DD-RSH-CAM predicts that copper replacing silicon in β-silicon carbide (remark: this method missed its lab check on levels) has a 300 K emission peak width (FWHM) for capture of a VBM hole by the -1 charge state of 0.38 eV.